Computed values

According to r2SCAN+rVV10, Cu2CdSnTe2Se2 [Fmm2, No. 42] has a width of the widest forbidden frequency range between phonon bands of 6 cm⁻¹.

At the r2SCAN level, LaRuSbO6 [P312, No. 149] shows an energy above the hull (EAH) of 33 meV atom⁻¹.

At the r2SCAN+rVV10 level, Ag2HgGeTe2Se2 [Fmm2, No. 42] shows an EFG asymmetry parameter η at the Ag site of 0.34, a Vzz(Hg) of -15.6 ×10²¹ V/m², an EFG asymmetry parameter η at the Hg site of 0.77, a modulus of the mercury nuclear quadrupole coupling e²Qq/h of 146 MHz and a max. NQR freq. (Hg) of 79.8 MHz.

At the HSE06 + SOC level, hole carriers in CaAuP [P6_3/mmc, No. 194] shows a S (300 K, doping 1e+18 cm⁻³) of -86 μV/K, a S (300 K, doping 1e+19 cm⁻³) of -44 μV/K and a S (300 K, doping 1e+20 cm⁻³) of 55 μV/K.

According to r2SCAN + SOC, Tl2Cr2TiSe6 [C2/m, No. 12] has an orbital magnetic moment of chromium with spins along [1 0 −0.17] of -0.005 μ_B and a m_orb(Cr) for M ∥ b of -0.003 μ_B.

According to r2SCAN with HSE06 band edges, the YSi/InAlP2(001) contact (remark: this method failed a lab check: a barrier's change between two contacts on one III–V crystal; this method failed a lab check: a barrier's change between two nitrides or other such compounds on Si or Ge) has a Schottky barrier to the conduction band of 0.90 eV.

According to r2SCAN, the 197Au Mössbauer spectrum of Ti2Pd3Au3 [R32] has an Au Mössbauer ΔEQ of -2.15 mm/s, a Vzz(Au) of -20.3 ×10²¹ V/m² and an EFG asymmetry parameter η at the Au site of 0.00.

At the r2SCAN level, Ca2NiPt4Ga3 [P-4m2] shows a universal anisotropy index A^U of 0.23.

At the r2SCAN + SOC level, TaFeSi [P-62m, No. 189] shows a magnetocrystalline anisotropy K of 0.74 MJ/m³ and a magnetocrystalline anisotropy (MCA) of 0.19 meV per magnetic atom.

At the r2SCAN+rVV10 level, La4IrSe3 [Cmmm] shows a Vzz(Ir) of 44.5 ×10²¹ V/m², an EFG asymmetry parameter η at the Ir site of 0.57, a modulus of the iridium nuclear quadrupole coupling e²Qq/h of 879 MHz and a max. NQR freq. (Ir) of 462 MHz.

At the r2SCAN+rVV10 with HSE06 band edges level, the SnS(100)/CeO2(111) heterointerface (remark: this method missed its lab check) shows a conduction band lineup (film measured from the substrate) of 0.14 eV.

At the r2SCAN + SOC level, HfVSi2O7 [C2, No. 5] shows a magnetocrystalline anisotropy K of 0.012 MJ/m³ and a magnetocrystalline anisotropy (MCA) of 0.0099 meV per magnetic atom.

According to r2SCAN, Pd6AuIn5 [Immm] has a Vzz(Au) of -2.24 ×10²¹ V/m², an EFG asymmetry parameter η at the Au site of 0.05, a modulus of the gold nuclear quadrupole coupling e²Qq/h of 29.7 MHz and a max. NQR freq. (Au) of 14.8 MHz.

At the HSE06 level, La5S8 [I-4, No. 82] shows a calculated bandgap of 0.12 eV.

At the r2SCAN + SOC level, Mn3Al9Ge [P63/mmc] shows a magnetocrystalline anisotropy K of -0.19 MJ/m³ and a magnetocrystalline anisotropy (MCA) of -0.074 meV per magnetic atom.

At the r2SCAN+rVV10 level, Gd3NpO4Br4 [Amm2, No. 38] shows a layer thickness between outermost atomic planes of 5.63 Å and a lattice strain on going from bulk to free-standing monolayer of -0.9 %.